| Compound | Symmetry | Functional | Result |
|---|---|---|---|
| FeGaCl6 | Cm | r2SCAN+U+rVV10 | mean Bader basin volume V_Bader of Fe 11.2 Å^3; mean Bader basin volume V_Bader of Ga 10.9 Å^3; mean Bader basin volume V_Bader of Cl 32.9 Å^3 |
| IrPtGe6S2 | P-1 | r²SCAN | rigidity modulus 45.9 GPa; modulus of elasticity in tension 120 GPa; Poisson's ratio σ 0.31; crystallographic density D_x 7.64 g/cm^3; B 102 GPa; universal elastic anisotropy index 0.77 |
| Ni3PdGa3Al | R3 | r²SCAN | ΔH_f -0.49 eV/atom |
| NiPt2Zn | I4/mmm | r²SCAN | magnitude of m_s(Ni) with SOC 1.03 μB; magnitude of m_s(Pt) with SOC 0.20 μB; total spin moment M_spin with spin–orbit coupling (SOC) 1.35 μB per formula unit |
| K2Ca3Br8 | C2/m | r2SCAN+rVV10 | electron band mass 0.43 mₑ |
| C14H13BrHgI2N4 | P-1 | r2SCAN+rVV10 | H 1s PDOS per atom integrated over occupied states 0.7; centroid of the occupied H 1s PDOS (E_VBM = 0) -6.11 eV; I 5p PDOS per atom integrated over occupied states 5.6; centroid of the occupied I 5p PDOS (E_VBM = 0) -0.66 eV; Br 4p PDOS per atom integrated over occupied states 5.0; centroid of the occupied Br 4p PDOS (E_VBM = 0) -2.28 eV |
| Ca8Mg2Zn | C2/m | r²SCAN | intensity reflection coefficient at 450 nm 55 %; intensity reflection coefficient at 550 nm 63 %; intensity reflection coefficient at 633 nm 72 %; intensity reflection coefficient at 650 nm 72 % |
| SmMn7O12 | Im-3 | r2SCAN+U | ΔH_f -2.26 eV/atom |